r2SCAN with HSE06's shift gives a-Zn0.35Sn0.27In0.26Si0.12O1.52 (remark: a learned potential made the glass) a refractive index at 633 nm of 2.010.

r2SCAN with HSE06's shift predicts that amorphous Zn58Ge22In14Sn6 oxide (remark: a learned potential made the glass) has a refractive index at 633 nm of 1.977.

r2SCAN with HSE06's shift predicts that amorphous Sn46Al32In22 oxide (remark: a learned potential made the glass) has a refractive index at 633 nm of 1.966.

r2SCAN with HSE06's shift predicts that amorphous In31Ga29Zn29Sn11 oxide (remark: a learned potential made the glass) has a refractive index at 633 nm of 2.027.

r2SCAN with HSE06's shift gives a-Zn0.5Al0.28Sn0.15Ga0.07O1.325 (remark: a learned potential made the glass) a refractive index at 633 nm of 1.898.

r2SCAN with HSE06's shift predicts that amorphous In78Si16Mg6 oxide (remark: a learned potential made the glass) has a refractive index at 633 nm of 1.992.

r2SCAN with HSE06's shift predicts that amorphous In50Hf27Si17Ge6 oxide (remark: a learned potential made the glass) has a refractive index at 633 nm of 1.962.

r2SCAN with HSE06's shift predicts that amorphous In59Hf18Zn18Ga5 oxide (remark: a learned potential made the glass) has a refractive index at 633 nm of 2.096.

r2SCAN with HSE06's shift gives a-Bi0.39Hf0.31Te0.3O1.805 (remark: a learned potential made the glass) a refractive index at 633 nm of 2.350.

r2SCAN with HSE06's shift gives a-Zn0.62In0.17Ge0.15Ga0.06O1.265 (remark: a learned potential made the glass) a refractive index at 633 nm of 2.010.

r2SCAN with HSE06's shift predicts that a-In0.85Si0.15O1.575 (remark: a learned potential made the glass) has a refractive index at 633 nm of 2.015.

r2SCAN with HSE06's shift predicts that amorphous (SnO<sub>2</sub>)<sub>0.554</sub>(ZnO)<sub>0.256</sub>(GeO<sub>2</sub>)<sub>0.164</sub>(In<sub>2</sub>O<sub>3</sub>)<sub>0.026</sub> (remark: a learned potential made the glass) has a refractive index at 633 nm of 2.024.

r2SCAN with HSE06's shift gives a-Sn0.66Al0.21Si0.13O1.895 (remark: a learned potential made the glass) a refractive index at 633 nm of 1.958.

r2SCAN with HSE06's shift predicts that a-In0.68Ga0.32O1.5 (remark: a learned potential made the glass) has a refractive index at 633 nm of 2.077.

r2SCAN with HSE06's shift gives a-Si–C–N–H (33 at.% Si, 11 at.% C, 28 at.% N and 28 at.% H, ρ = 2.725 g/cm³) (remark: a learned potential made the glass; this method failed a lab check: refractive index) a refractive index at 633 nm of 2.216.

r2SCAN with HSE06's shift predicts that amorphous Sn59Zn25In9Ga7 oxide (remark: a learned potential made the glass) has a refractive index at 633 nm of 2.083.

r2SCAN with HSE06's shift gives a-Si–N–H (47 at.% Si, 17 at.% N and 36 at.% H, ρ = 2.160 g/cm³) (remark: a learned potential made the glass; this method failed a lab check: refractive index) a refractive index at 633 nm of 2.861.

r2SCAN with HSE06's shift gives amorphous Zn46In26Sn15Ga13 oxide (remark: a learned potential made the glass) a refractive index at 633 nm of 2.080.

r2SCAN with HSE06's shift gives a-Sn0.41Zn0.34In0.25O1.54 (remark: a learned potential made the glass) a refractive index at 633 nm of 2.108.

r2SCAN with HSE06's shift predicts that a-Zn0.4Al0.31Ga0.29O1.3 (remark: a learned potential made the glass) has a refractive index at 633 nm of 1.825.

r2SCAN with HSE06's shift gives amorphous Sn67Zn19Ge14 oxide (remark: a learned potential made the glass) a refractive index at 633 nm of 2.032.

r2SCAN with HSE06's shift predicts that a-In0.9Al0.05Ge0.05O1.525 (remark: a learned potential made the glass) has a refractive index at 633 nm of 2.113.

r2SCAN with HSE06's shift gives a-In0.78Al0.12Sn0.1O1.55 (remark: a learned potential made the glass) a refractive index at 633 nm of 2.074.

r2SCAN with HSE06's shift gives amorphous Sn37Zn30In19Mg14 oxide (remark: a learned potential made the glass) a refractive index at 633 nm of 2.047.

r2SCAN with HSE06's shift predicts that a-In0.77Si0.23O1.615 (remark: a learned potential made the glass) has a refractive index at 633 nm of 1.957.

r2SCAN with HSE06's shift predicts that a-Si0.94La0.06O1.97 (remark: a learned potential made the glass) has a refractive index at 633 nm of 1.475.

r2SCAN with HSE06's shift gives a-Si–H (57 at.% Si and 43 at.% H, ρ = 1.873 g/cm³) (remark: a learned potential made the glass; this method failed a lab check: refractive index) a refractive index at 633 nm of 3.132.